When the VOF$_3$(OH)²⁻ ion in water solution (distorted trigonal bipyramidal, doublet) is calculated with B3LYP-D4/C-PCM with no outer waters, the shortest V–F bond distance is 1.905 Å, the longest V–F bond is 1.929 Å, the d(V–O$_{oxo}$) is 1.625 Å and the vanadium–hydroxide bond length is 1.916 Å.